Simulation summary

Al3GaAs4 (P63mc) by HSE06 → E_form -0.56 eV/atom
SrLaAlVO6 (I-4m2) by r2SCAN+U → E_form -3.31 eV/atom